When CrNbS4 (P-6m2) (+2.4% biaxial strain in the (0001) plane, other dimensions held) is calculated with rVV10 (remark: doubtful), the average nearest-neighbor distance ⟨d_NN⟩ is 2.439 Å, the minimum first-shell coordination distance d_min of S is 2.385 Å and the maximum distance from S to its first-shell neighbors is 2.493 Å. When zincblende AlP (F-43m) (+2.4% biaxial strain in the (110) plane, other dimensions held) is calculated with PBE, the average nearest-neighbor distance ⟨d_NN⟩ is 2.415 Å, the minimum first-shell coordination distance d_min of Al is 2.415 Å and the maximum distance from Al to its first-shell neighbors is 2.435 Å.